crystal & space group & functional & remark & mixing energy relative to Y2Si2O7 and Y2Ge2O7 in the P21/m structure [meV/atom] \\
\hline
Y2SiGeO7 & P21/m, No. 11 & HSE06 & doubtful: it includes the strain energy of another functional's geometry & 0.353 \\